First-principles data

TaFr₂I₆ (I4/mmm, no. 139); r2SCAN+rVV10; NN Ta–I separation: 2.77 Å; NN Fr–I separation: 4.06 Å
NiCd₂Rb₃F₉ (P-3m1, no. 164); r2SCAN+U; average electron effective mass: 0.48 m_e